Calculated properties

MN15 run on cupric chloride (CuCl2) (P21/c, monoclinic) finished: calculated energy band gap = 3.6 eV
EV93 run on Ga2Al3BAs6 (Cm), +2.4% biaxial strain in the (010) plane finished: me* = 0.15 m₀
r2SCAN meta-GGA run on MoRu8 (I4/mmm, tetragonal) (remark: doubtful: it includes the strain energy of another functional's geometry) finished: formation energy = 0.1 eV atom⁻¹
mBEEF run on CdI2-type silicon disulfide (P-3m1, trigonal) finished: strong-absorption edge at α = 10 × 10⁴ cm⁻¹ = 4.253 eV, R at 589 nm = 21.34 %, refractive index at 589 nm = 2.717, k at 589 nm = 0.000, refractive index at 193 nm = 3.479, k at 193 nm = 1.572